Relaxed structures from a DFT study of these cases:
- a 2-atom Sb cluster on β-Si3N4(10-10) with 4.5 NH2 and 4.5 NH per nm²
- a single Sb adatom on β-Si3N4(10-10) with 4.5 NH2 and 4.5 NH per nm²
- a 3-atom Sb cluster on β-Si3N4(10-10) with 4.5 NH2 and 4.5 NH per nm²
- a 4-atom Sb cluster on β-Si3N4(10-10) with 4.5 NH2 and 4.5 NH per nm²
- a 5-atom Sb cluster on β-Si3N4(10-10) with 4.5 NH2 and 4.5 NH per nm²
- a 6-atom Sb cluster on β-Si3N4(10-10) with 4.5 NH2 and 4.5 NH per nm²

They can include metastable forms and reference structures, such as a clean host or a free molecule. Learned potentials proposed many of the starting structures, and made any amorphous part.

A slab (H30N54SbSi36, net moment 1 μB), relaxed in r2SCAN+rVV10 with the first 48 atoms held:
121
Lattice="11.5584 0 0 -1.5723 11.451 0 0 0 27.6" pbc="T T F"
H 10.956 0.417 2
H 8.768 2.326 2
H 6.58 4.234 2
H 4.391 6.142 2
H 2.203 8.051 2
H 0.014 9.96 2
H 4.838 0.961 3.159
H 2.649 2.87 3.159
H 0.461 4.778 3.159
H 9.831 6.686 3.159
H 7.642 8.595 3.159
H 5.454 10.504 3.159
Si 10.872 0.317 3.477
Si 8.683 2.225 3.477
Si 6.495 4.134 3.477
Si 4.306 6.042 3.477
Si 2.118 7.951 3.477
Si -0.071 9.859 3.477
N 5.232 0.477 3.956
N 9.247 0.663 3.975
N 3.044 2.386 3.956
N 7.058 2.571 3.975
N 0.855 4.294 3.956
N 4.87 4.48 3.975
N 10.225 6.203 3.956
N 2.681 6.388 3.975
N 8.037 8.111 3.956
N 0.493 8.297 3.975
N 5.848 10.02 3.956
N 9.863 10.205 3.975
N 0.355 1.511 4.179
N 9.725 3.42 4.179
N 7.536 5.328 4.179
N 5.348 7.237 4.179
N 3.159 9.145 4.179
N 0.971 11.054 4.179
Si 1.998 1.186 4.629
Si -0.19 3.095 4.629
Si 9.18 5.004 4.629
Si 6.991 6.912 4.629
Si 4.803 8.82 4.629
Si 2.614 10.729 4.629
Si 6.138 1.516 4.997
Si 3.95 3.425 4.997
Si 1.761 5.333 4.997
Si -0.427 7.242 4.997
Si 8.943 9.15 4.997
Si 6.754 11.059 4.997
N 7.255 0.601 5.943
N 5.063 2.507 5.946
N 2.875 4.417 5.944
N 0.683 6.325 5.944
N 10.056 8.23 5.939
N 7.863 10.136 5.947
N 2.118 1.266 6.358
N -0.066 3.174 6.358
N 9.309 5.089 6.356
N 7.123 7.016 6.366
N 4.926 8.911 6.359
N 2.73 10.807 6.355
Si 3.239 0.348 7.311
Si 1.054 2.256 7.315
Si 10.426 4.162 7.313
Si 8.235 6.06 7.303
Si 6.011 7.97 7.301
Si 3.849 9.895 7.314
Si 7.371 0.73 7.672
Si 5.188 2.638 7.675
Si 2.998 4.548 7.672
Si 0.81 6.458 7.67
Si 10.208 8.378 7.654
Si 8.013 10.311 7.66
N 9.012 0.403 8.146
N 6.824 2.308 8.146
N 4.633 4.214 8.149
N 2.441 6.124 8.136
N 0.264 8.04 8.142
N 9.638 9.95 8.106
N 4.151 1.421 8.294
N 1.953 3.339 8.297
N -0.251 5.261 8.294
N 9.116 7.187 8.285
N 4.798 10.939 8.274
N 0.169 1.222 8.394
N 9.533 3.125 8.372
N 7.343 5.038 8.366
N 5.139 6.939 8.358
N 2.963 8.852 8.368
N 7.045 8.985 8.367
N 0.78 10.77 8.386
H 7.82 8.289 8.54
Si 10.097 1.558 8.874
Si 7.905 3.461 8.858
Si 5.712 5.369 8.858
Si 3.512 7.277 8.859
Si 1.343 9.195 8.868
Si -0.853 11.091 8.857
H 4.4 1.056 9.203
H 2.236 2.954 9.187
H 0.01 4.892 9.198
H 9.343 6.854 9.214
H 4.948 10.639 9.245
N -0.945 10.739 10.536
N 10.038 1.289 10.563
N 7.858 3.213 10.56
N 5.681 5.127 10.562
N 3.457 6.973 10.552
N 1.318 8.925 10.566
Sb 6.665 9.195 10.6
H 4.769 5.364 10.943
H 2.53 7.14 10.932
H 9.666 10.69 10.896
H 9.141 1.486 10.992
H 6.965 3.487 10.96
H 6.368 5.696 11.049
H 0.438 9.202 10.987
H 10.786 1.674 11.121
H 8.596 3.678 11.074
H 4.116 7.556 11.063
H 2.087 9.343 11.074
H -0.383 11.309 11.154

A slab (H30N54SbSi36, net moment 1 μB), relaxed in r2SCAN+rVV10 with the first 48 atoms held:
121
Lattice="11.5584 0 0 -1.5723 11.451 0 0 0 27.6" pbc="T T F"
H 10.956 0.417 2
H 8.768 2.326 2
H 6.58 4.234 2
H 4.391 6.142 2
H 2.203 8.051 2
H 0.014 9.96 2
H 4.838 0.961 3.159
H 2.649 2.87 3.159
H 0.461 4.778 3.159
H 9.831 6.686 3.159
H 7.642 8.595 3.159
H 5.454 10.504 3.159
Si 10.872 0.317 3.477
Si 8.683 2.225 3.477
Si 6.495 4.134 3.477
Si 4.306 6.042 3.477
Si 2.118 7.951 3.477
Si -0.071 9.859 3.477
N 5.232 0.477 3.956
N 9.247 0.663 3.975
N 3.044 2.386 3.956
N 7.058 2.571 3.975
N 0.855 4.294 3.956
N 4.87 4.48 3.975
N 10.225 6.203 3.956
N 2.681 6.388 3.975
N 8.037 8.111 3.956
N 0.493 8.297 3.975
N 5.848 10.02 3.956
N 9.863 10.205 3.975
N 0.355 1.511 4.179
N 9.725 3.42 4.179
N 7.536 5.328 4.179
N 5.348 7.237 4.179
N 3.159 9.145 4.179
N 0.971 11.054 4.179
Si 1.998 1.186 4.629
Si -0.19 3.095 4.629
Si 9.18 5.004 4.629
Si 6.991 6.912 4.629
Si 4.803 8.82 4.629
Si 2.614 10.729 4.629
Si 6.138 1.516 4.997
Si 3.95 3.425 4.997
Si 1.761 5.333 4.997
Si -0.427 7.242 4.997
Si 8.943 9.15 4.997
Si 6.754 11.059 4.997
N 7.25 0.6 5.945
N 5.063 2.509 5.946
N 2.875 4.416 5.943
N 0.686 6.321 5.94
N 10.058 8.238 5.949
N 7.874 10.145 5.951
N 2.127 1.275 6.358
N -0.067 3.181 6.354
N 9.297 5.085 6.355
N 7.108 6.992 6.358
N 4.925 8.905 6.362
N 2.742 10.812 6.361
Si 3.258 0.37 7.308
Si 1.063 2.278 7.306
Si 10.424 4.171 7.308
Si 8.238 6.079 7.313
Si 6.053 7.99 7.314
Si 3.87 9.904 7.315
Si 7.383 0.743 7.67
Si 5.196 2.654 7.671
Si 3.012 4.558 7.666
Si 0.818 6.446 7.661
Si 10.176 8.366 7.675
Si 7.998 10.282 7.68
N 9.019 0.412 8.139
N 6.831 2.321 8.139
N 4.647 4.235 8.139
N 2.46 6.138 8.126
N 0.271 8.036 8.111
N 9.639 9.948 8.18
N 4.159 1.437 8.302
N 1.976 3.346 8.284
N -0.224 5.247 8.273
N 9.133 7.165 8.285
N 6.951 9.075 8.303
N 4.768 10.982 8.306
N 0.172 1.246 8.379
N 9.539 3.143 8.387
N 7.351 5.053 8.392
N 5.163 6.969 8.4
N 2.974 8.871 8.403
N 0.788 10.777 8.378
Si 1.332 9.195 8.787
Si -0.848 11.129 8.845
Si 10.093 1.567 8.857
Si 7.907 3.473 8.86
Si 5.721 5.385 8.864
Si 3.526 7.279 8.859
H 4.494 1.013 9.157
H 2.181 3.019 9.217
H -0.095 5.005 9.247
H 7.24 8.681 9.188
H 5.105 10.558 9.16
H 9.29 6.917 9.257
N 3.411 7.017 10.546
N 10.03 1.275 10.555
N 7.85 3.195 10.563
N 5.669 5.107 10.569
N 1.121 9.008 10.574
N -0.798 10.969 10.58
H 9.114 1.496 10.934
H 0.506 9.802 10.862
H 1.174 0.342 11.019
H 6.942 3.431 10.952
H 4.763 5.337 10.963
H 2.521 6.746 10.973
H 9.849 10.832 11
H 10.721 1.773 11.103
H 8.558 3.694 11.091
H 6.378 5.607 11.093
H 2.012 9.016 11.06
H 4.015 7.501 11.194
Sb -0.074 7.278 11.385

A slab (H30N54SbSi36, net moment 1 μB), relaxed in r2SCAN+rVV10 with the first 48 atoms held:
121
Lattice="11.5584 0 0 -1.5723 11.451 0 0 0 27.6" pbc="T T F"
H 10.956 0.417 2
H 8.768 2.326 2
H 6.58 4.234 2
H 4.391 6.142 2
H 2.203 8.051 2
H 0.014 9.96 2
H 4.838 0.961 3.159
H 2.649 2.87 3.159
H 0.461 4.778 3.159
H 9.831 6.686 3.159
H 7.642 8.595 3.159
H 5.454 10.504 3.159
Si 10.872 0.317 3.477
Si 8.683 2.225 3.477
Si 6.495 4.134 3.477
Si 4.306 6.042 3.477
Si 2.118 7.951 3.477
Si -0.071 9.859 3.477
N 5.232 0.477 3.956
N 9.247 0.663 3.975
N 3.044 2.386 3.956
N 7.058 2.571 3.975
N 0.855 4.294 3.956
N 4.87 4.48 3.975
N 10.225 6.203 3.956
N 2.681 6.388 3.975
N 8.037 8.111 3.956
N 0.493 8.297 3.975
N 5.848 10.02 3.956
N 9.863 10.205 3.975
N 0.355 1.511 4.179
N 9.725 3.42 4.179
N 7.536 5.328 4.179
N 5.348 7.237 4.179
N 3.159 9.145 4.179
N 0.971 11.054 4.179
Si 1.998 1.186 4.629
Si -0.19 3.095 4.629
Si 9.18 5.004 4.629
Si 6.991 6.912 4.629
Si 4.803 8.82 4.629
Si 2.614 10.729 4.629
Si 6.138 1.516 4.997
Si 3.95 3.425 4.997
Si 1.761 5.333 4.997
Si -0.427 7.242 4.997
Si 8.943 9.15 4.997
Si 6.754 11.059 4.997
N 7.254 0.594 5.947
N 2.883 4.414 5.949
N 0.689 6.322 5.942
N 10.06 8.233 5.947
N 7.873 10.139 5.946
N 5.07 2.508 5.951
N 2.105 1.298 6.357
N -0.09 3.193 6.357
N 9.281 5.098 6.355
N 7.089 7.007 6.358
N 4.912 8.92 6.357
N 2.727 10.839 6.355
Si 3.247 0.399 7.302
Si 1.053 2.303 7.313
Si 10.416 4.198 7.312
Si 8.228 6.103 7.308
Si 6.043 8.016 7.316
Si 3.863 9.931 7.304
Si 7.399 0.747 7.669
Si 5.217 2.663 7.676
Si 3.027 4.572 7.674
Si 0.833 6.46 7.662
Si 10.187 8.378 7.67
Si 8.014 10.287 7.666
N 9.046 0.418 8.129
N 6.863 2.329 8.137
N 2.479 6.159 8.118
N 0.28 8.052 8.127
N 9.658 9.965 8.147
N 4.671 4.243 8.161
N 4.17 1.454 8.279
N 1.983 3.364 8.282
N -0.21 5.26 8.272
N 9.151 7.171 8.273
N 6.972 9.084 8.278
N 4.784 10.99 8.278
N 0.158 1.292 8.415
N 9.526 3.19 8.414
N 7.336 5.096 8.399
N 5.152 7.018 8.428
N 2.95 8.908 8.376
N 0.761 10.82 8.371
Si 1.322 9.25 8.768
Si 10.061 1.611 8.852
Si 7.877 3.526 8.869
Si 5.7 5.439 8.876
Si 3.507 7.336 8.878
Si -0.876 11.164 8.856
H 4.016 1.409 9.275
H 1.764 3.385 9.267
H -0.338 5.239 9.276
H 9.115 7.065 9.279
H 6.971 8.908 9.271
H 4.734 10.851 9.276
N 9.772 1.452 10.553
N 7.622 3.414 10.576
N 5.514 5.369 10.596
N 3.341 7.263 10.596
N 1.194 9.116 10.575
N -0.951 11.023 10.57
H 9.868 0.515 10.921
H 8.005 2.55 10.947
H 2.43 6.901 10.895
H 0.832 10.007 10.928
H 5.767 4.46 10.971
H 4.025 6.608 10.976
H 2.116 8.895 10.967
H -1.335 10.192 11.016
H 0.55 0.393 11.146
H 8.018 4.182 11.104
H 6.08 6.057 11.081
H 10.257 2.098 11.164
Sb -0.233 7.585 11.399

A slab (H30N54SbSi36, net moment 1 μB), relaxed in PBEsol with the first 48 atoms held:
121
Lattice="11.5584 0 0 -1.5723 11.451 0 0 0 27.6" pbc="T T F"
H 10.956 0.417 2
H 8.768 2.326 2
H 6.58 4.234 2
H 4.391 6.142 2
H 2.203 8.051 2
H 0.014 9.96 2
H 4.838 0.961 3.159
H 2.649 2.87 3.159
H 0.461 4.778 3.159
H 9.831 6.686 3.159
H 7.642 8.595 3.159
H 5.454 10.504 3.159
Si 10.872 0.317 3.477
Si 8.683 2.225 3.477
Si 6.495 4.134 3.477
Si 4.306 6.042 3.477
Si 2.118 7.951 3.477
Si -0.071 9.859 3.477
N 5.232 0.477 3.956
N 9.247 0.663 3.975
N 3.044 2.386 3.956
N 7.058 2.571 3.975
N 0.855 4.294 3.956
N 4.87 4.48 3.975
N 10.225 6.203 3.956
N 2.681 6.388 3.975
N 8.037 8.111 3.956
N 0.493 8.297 3.975
N 5.848 10.02 3.956
N 9.863 10.205 3.975
N 0.355 1.511 4.179
N 9.725 3.42 4.179
N 7.536 5.328 4.179
N 5.348 7.237 4.179
N 3.159 9.145 4.179
N 0.971 11.054 4.179
Si 1.998 1.186 4.629
Si -0.19 3.095 4.629
Si 9.18 5.004 4.629
Si 6.991 6.912 4.629
Si 4.803 8.82 4.629
Si 2.614 10.729 4.629
Si 6.138 1.516 4.997
Si 3.95 3.425 4.997
Si 1.761 5.333 4.997
Si -0.427 7.242 4.997
Si 8.943 9.15 4.997
Si 6.754 11.059 4.997
N 2.877 4.418 5.949
N 0.686 6.322 5.946
N 7.253 0.603 5.95
N 5.065 2.512 5.951
N 10.058 8.239 5.955
N 7.875 10.148 5.956
N 2.131 1.274 6.365
N -0.06 3.183 6.36
N 9.305 5.089 6.361
N 7.116 6.996 6.364
N 4.93 8.906 6.369
N 2.746 10.813 6.368
Si 3.265 0.375 7.32
Si 1.072 2.284 7.318
Si 10.431 4.175 7.32
Si 8.246 6.083 7.327
Si 6.059 7.993 7.327
Si 3.876 9.908 7.329
Si 7.386 0.747 7.68
Si 5.199 2.657 7.682
Si 3.017 4.562 7.677
Si 0.824 6.45 7.673
Si 10.18 8.37 7.685
Si 8.001 10.286 7.689
N 2.468 6.145 8.137
N 0.277 8.043 8.119
N 9.024 0.417 8.151
N 6.836 2.325 8.153
N 4.653 4.238 8.155
N 9.644 9.954 8.191
N 4.171 1.432 8.335
N 1.989 3.342 8.313
N -0.215 5.246 8.297
N 9.133 7.173 8.314
N 6.951 9.08 8.334
N 4.776 10.982 8.338
N 0.179 1.252 8.401
N 9.546 3.147 8.408
N 7.36 5.056 8.413
N 5.172 6.973 8.424
N 2.984 8.876 8.431
N 0.796 10.783 8.401
Si 1.338 9.198 8.816
Si 10.099 1.569 8.885
Si 7.913 3.475 8.886
Si 5.729 5.387 8.892
Si 3.532 7.28 8.892
Si -0.842 11.133 8.867
H 4.617 0.927 9.106
H 5.221 10.479 9.112
H 2.313 2.923 9.185
H 7.337 8.613 9.158
H -0.012 4.951 9.255
H 9.362 6.888 9.276
N 10.023 1.279 10.589
N 7.843 3.194 10.597
N 5.672 5.108 10.604
N 3.411 6.995 10.583
N 1.092 9.01 10.599
N -0.8 10.967 10.612
H 9.09 1.54 10.945
H 0.426 9.804 10.864
H 1.193 0.344 11.045
H 6.916 3.464 10.959
H 4.75 5.38 10.972
H 2.484 6.743 10.987
H 9.819 10.878 11.015
H 10.716 1.798 11.133
H 8.546 3.722 11.12
H 6.383 5.634 11.119
H 1.98 9.046 11.109
H 3.988 7.525 11.236
Sb -0.047 7.229 11.329

A slab (H30N54SbSi36, net moment 1 μB), relaxed in rev-vdW-DF2 with the first 48 atoms held:
121
Lattice="11.5584 0 0 -1.5723 11.451 0 0 0 27.6" pbc="T T F"
H 10.956 0.417 2
H 8.768 2.326 2
H 6.58 4.234 2
H 4.391 6.142 2
H 2.203 8.051 2
H 0.014 9.96 2
H 4.838 0.961 3.159
H 2.649 2.87 3.159
H 0.461 4.778 3.159
H 9.831 6.686 3.159
H 7.642 8.595 3.159
H 5.454 10.504 3.159
Si 10.872 0.317 3.477
Si 8.683 2.225 3.477
Si 6.495 4.134 3.477
Si 4.306 6.042 3.477
Si 2.118 7.951 3.477
Si -0.071 9.859 3.477
N 5.232 0.477 3.956
N 9.247 0.663 3.975
N 3.044 2.386 3.956
N 7.058 2.571 3.975
N 0.855 4.294 3.956
N 4.87 4.48 3.975
N 10.225 6.203 3.956
N 2.681 6.388 3.975
N 8.037 8.111 3.956
N 0.493 8.297 3.975
N 5.848 10.02 3.956
N 9.863 10.205 3.975
N 0.355 1.511 4.179
N 9.725 3.42 4.179
N 7.536 5.328 4.179
N 5.348 7.237 4.179
N 3.159 9.145 4.179
N 0.971 11.054 4.179
Si 1.998 1.186 4.629
Si -0.19 3.095 4.629
Si 9.18 5.004 4.629
Si 6.991 6.912 4.629
Si 4.803 8.82 4.629
Si 2.614 10.729 4.629
Si 6.138 1.516 4.997
Si 3.95 3.425 4.997
Si 1.761 5.333 4.997
Si -0.427 7.242 4.997
Si 8.943 9.15 4.997
Si 6.754 11.059 4.997
N 0.688 6.323 5.949
N 7.251 0.6 5.955
N 5.064 2.51 5.955
N 2.876 4.416 5.953
N 10.06 8.24 5.958
N 7.875 10.147 5.961
N 2.127 1.275 6.369
N -0.066 3.182 6.364
N 9.298 5.087 6.365
N 7.11 6.994 6.369
N 4.926 8.905 6.372
N 2.742 10.812 6.372
Si 3.267 0.381 7.329
Si 1.072 2.289 7.327
Si 10.432 4.182 7.329
Si 8.247 6.09 7.334
Si 6.062 8.001 7.336
Si 3.879 9.915 7.336
Si 7.397 0.759 7.686
Si 5.21 2.67 7.687
Si 3.026 4.574 7.682
Si 0.832 6.462 7.676
Si 10.191 8.382 7.69
Si 8.013 10.298 7.696
N 2.479 6.16 8.142
N 0.289 8.056 8.129
N 9.038 0.433 8.155
N 6.85 2.342 8.156
N 4.666 4.256 8.156
N 9.658 9.969 8.2
N 4.171 1.452 8.329
N 1.989 3.36 8.31
N -0.21 5.26 8.298
N 9.144 7.181 8.311
N 6.961 9.091 8.33
N 4.779 10.997 8.332
N 0.19 1.27 8.432
N 9.558 3.167 8.443
N 7.371 5.076 8.447
N 0.806 10.798 8.431
N 5.183 6.992 8.455
N 2.995 8.894 8.459
Si 1.346 9.209 8.839
Si 10.106 1.582 8.907
Si 7.92 3.489 8.909
Si 5.734 5.4 8.913
Si 3.539 7.294 8.909
Si -0.834 11.147 8.896
H 4.496 1.03 9.199
H 7.239 8.7 9.23
H 5.108 10.575 9.201
H 2.18 3.039 9.257
H -0.093 5.024 9.284
H 9.289 6.942 9.297
N 10.016 1.264 10.61
N 7.837 3.183 10.618
N 5.66 5.097 10.624
N 3.405 7.003 10.6
N 1.107 9 10.63
N -0.806 10.97 10.642
H 0.474 9.793 10.921
H 9.082 1.485 10.974
H 6.911 3.418 10.991
H 4.737 5.326 11.004
H 2.499 6.723 11.014
H 9.824 10.831 11.047
H 1.168 0.344 11.096
H 1.996 9.018 11.137
H 10.698 1.77 11.178
H 8.536 3.691 11.166
H 6.361 5.607 11.167
H 3.995 7.5 11.266
Sb -0.087 7.235 11.423

A slab (H30N54Sb2Si36), relaxed in r2SCAN+rVV10 with the first 48 atoms held:
122
Lattice="11.5584 0 0 -1.5723 11.451 0 0 0 27.6" pbc="T T F"
H 10.956 0.417 2
H 8.768 2.326 2
H 6.58 4.234 2
H 4.391 6.142 2
H 2.203 8.051 2
H 0.014 9.96 2
H 4.838 0.961 3.159
H 2.649 2.87 3.159
H 0.461 4.778 3.159
H 9.831 6.686 3.159
H 7.642 8.595 3.159
H 5.454 10.504 3.159
Si 10.872 0.317 3.477
Si 8.683 2.225 3.477
Si 6.495 4.134 3.477
Si 4.306 6.042 3.477
Si 2.118 7.951 3.477
Si -0.071 9.859 3.477
N 5.232 0.477 3.956
N 9.247 0.663 3.975
N 3.044 2.386 3.956
N 7.058 2.571 3.975
N 0.855 4.294 3.956
N 4.87 4.48 3.975
N 10.225 6.203 3.956
N 2.681 6.388 3.975
N 8.037 8.111 3.956
N 0.493 8.297 3.975
N 5.848 10.02 3.956
N 9.863 10.205 3.975
N 0.355 1.511 4.179
N 9.725 3.42 4.179
N 7.536 5.328 4.179
N 5.348 7.237 4.179
N 3.159 9.145 4.179
N 0.971 11.054 4.179
Si 1.998 1.186 4.629
Si -0.19 3.095 4.629
Si 9.18 5.004 4.629
Si 6.991 6.912 4.629
Si 4.803 8.82 4.629
Si 2.614 10.729 4.629
Si 6.138 1.516 4.997
Si 3.95 3.425 4.997
Si 1.761 5.333 4.997
Si -0.427 7.242 4.997
Si 8.943 9.15 4.997
Si 6.754 11.059 4.997
N 2.874 4.417 5.946
N 0.686 6.322 5.942
N 10.056 8.231 5.936
N 7.867 10.139 5.946
N 7.257 0.607 5.953
N 5.07 2.512 5.951
N 2.119 1.268 6.362
N -0.068 3.175 6.358
N 9.299 5.087 6.356
N 7.106 7.001 6.352
N 4.918 8.908 6.359
N 2.731 10.815 6.361
Si 3.239 0.355 7.319
Si 1.056 2.265 7.316
Si 10.433 4.182 7.304
Si 8.234 6.091 7.297
Si 6.043 7.992 7.31
Si 3.853 9.9 7.317
Si 7.389 0.73 7.681
Si 5.193 2.643 7.679
Si 3.001 4.558 7.672
Si 0.822 6.46 7.664
Si 10.186 8.359 7.655
Si 7.998 10.264 7.671
N 9.031 0.393 8.149
N 4.636 4.22 8.14
N 2.456 6.14 8.146
N 0.263 8.035 8.12
N 9.64 9.933 8.132
N 6.839 2.313 8.181
N 4.154 1.429 8.304
N 1.963 3.343 8.296
N -0.216 5.249 8.284
N 9.143 7.16 8.269
N 6.947 9.066 8.298
N 4.765 10.977 8.303
N 0.163 1.237 8.399
N 9.535 3.151 8.379
N 7.332 5.063 8.364
N 5.15 6.961 8.377
N 2.955 8.88 8.398
N 0.774 10.783 8.41
Si 7.909 3.514 8.826
Si 5.699 5.387 8.845
Si 10.076 1.577 8.855
Si 3.525 7.302 8.871
Si 1.312 9.192 8.85
Si -0.878 11.106 8.854
H 4.471 1.012 9.168
H 2.243 2.958 9.188
H 0.024 4.89 9.198
H 9.324 6.834 9.212
H 7.195 8.688 9.205
H 5.064 10.567 9.177
N 1.157 8.855 10.535
N -1.169 10.93 10.546
N 9.825 1.491 10.567
N 7.899 3.517 10.602
N 5.638 5.107 10.551
N 3.498 7.057 10.577
H 10.128 0.588 10.924
H 6.968 3.799 10.937
H 4.695 5.205 10.912
H 0.291 8.446 10.859
H -1.329 9.994 10.892
H 8.203 2.607 10.96
H 2.639 7.4 10.994
H 10.358 2.191 11.078
H 6.232 5.752 11.076
H 4.287 7.457 11.071
H 1.51 9.509 11.219
H -0.584 11.433 11.198
Sb 9.528 5.013 11.627
Sb 8.508 7.321 11.928

A slab (H30N54Sb2Si36), relaxed in r2SCAN+rVV10 with the first 48 atoms held:
122
Lattice="11.5584 0 0 -1.5723 11.451 0 0 0 27.6" pbc="T T F"
H 10.956 0.417 2
H 8.768 2.326 2
H 6.58 4.234 2
H 4.391 6.142 2
H 2.203 8.051 2
H 0.014 9.96 2
H 4.838 0.961 3.159
H 2.649 2.87 3.159
H 0.461 4.778 3.159
H 9.831 6.686 3.159
H 7.642 8.595 3.159
H 5.454 10.504 3.159
Si 10.872 0.317 3.477
Si 8.683 2.225 3.477
Si 6.495 4.134 3.477
Si 4.306 6.042 3.477
Si 2.118 7.951 3.477
Si -0.071 9.859 3.477
N 5.232 0.477 3.956
N 9.247 0.663 3.975
N 3.044 2.386 3.956
N 7.058 2.571 3.975
N 0.855 4.294 3.956
N 4.87 4.48 3.975
N 10.225 6.203 3.956
N 2.681 6.388 3.975
N 8.037 8.111 3.956
N 0.493 8.297 3.975
N 5.848 10.02 3.956
N 9.863 10.205 3.975
N 0.355 1.511 4.179
N 9.725 3.42 4.179
N 7.536 5.328 4.179
N 5.348 7.237 4.179
N 3.159 9.145 4.179
N 0.971 11.054 4.179
Si 1.998 1.186 4.629
Si -0.19 3.095 4.629
Si 9.18 5.004 4.629
Si 6.991 6.912 4.629
Si 4.803 8.82 4.629
Si 2.614 10.729 4.629
Si 6.138 1.516 4.997
Si 3.95 3.425 4.997
Si 1.761 5.333 4.997
Si -0.427 7.242 4.997
Si 8.943 9.15 4.997
Si 6.754 11.059 4.997
N 7.252 0.598 5.936
N 5.061 2.505 5.944
N 10.055 8.234 5.946
N 7.867 10.14 5.943
N 2.88 4.424 5.952
N 0.693 6.329 5.951
N 2.115 1.275 6.359
N -0.072 3.181 6.361
N 9.301 5.086 6.361
N 7.113 6.992 6.358
N 4.922 8.902 6.355
N 2.73 10.817 6.351
Si 3.238 0.356 7.309
Si 1.049 2.265 7.317
Si 10.421 4.171 7.319
Si 8.236 6.08 7.316
Si 6.057 7.998 7.304
Si 3.857 9.907 7.297
Si 7.381 0.725 7.655
Si 5.192 2.629 7.668
Si 3.01 4.546 7.681
Si 0.816 6.459 7.68
Si 10.181 8.374 7.673
Si 8.003 10.278 7.667
N 9.014 0.402 8.127
N 6.831 2.298 8.13
N 4.652 4.208 8.147
N 0.258 8.036 8.142
N 9.636 9.957 8.147
N 2.462 6.129 8.181
N 4.141 1.431 8.298
N 1.96 3.341 8.305
N -0.222 5.244 8.304
N 9.144 7.157 8.296
N 6.964 9.067 8.284
N 4.766 10.976 8.269
N 0.152 1.244 8.397
N 9.526 3.148 8.408
N 7.344 5.052 8.4
N 5.159 6.965 8.378
N 2.955 8.878 8.363
N 0.773 10.775 8.376
Si 3.533 7.329 8.825
Si 1.322 9.202 8.845
Si 10.069 1.558 8.853
Si 7.875 3.468 8.852
Si 5.697 5.39 8.853
Si -0.852 11.116 8.871
H 4.403 1.042 9.197
H 2.276 2.921 9.169
H 0.099 4.825 9.166
H 9.42 6.772 9.188
H 7.189 8.72 9.206
H 4.957 10.641 9.207
N 9.946 1.228 10.541
N 7.588 3.274 10.541
N 5.432 5.292 10.563
N 3.524 7.329 10.601
N 1.266 8.921 10.551
N -0.874 10.867 10.577
H 9.055 0.916 10.902
H 7.352 2.35 10.876
H 5.698 4.376 10.911
H 2.593 7.611 10.937
H 0.324 9.021 10.916
H 3.83 6.418 10.954
H 9.821 11.194 10.996
H 5.984 5.964 11.089
H 1.863 9.564 11.074
H -0.089 11.271 11.073
H 10.378 1.866 11.195
H 8.18 3.74 11.214
Sb 5.15 8.807 11.643
Sb 4.148 11.129 11.914
